Crystal	Case	Functional	Result
gaseous BEtCl	name: chloro(ethyl)boron	ωB97M-V without VV10//ωB97X-D3(BJ)	electric dipole moment 1.42 D
gaseous Ga(C6H15N)Br3 (C6H15N has SMILES CCN(CC)CC)	from the crystal with space group Pna21, 4 formula units per primitive cell, hypothetical packing copied from the Al analogue, an ordered model of a disordered crystal	rev-vdW-DF2	electric dipole moment 7.21 D; average Ga–Br bond length 2.334 angstrom; average Ga–N bond length 2.120 angstrom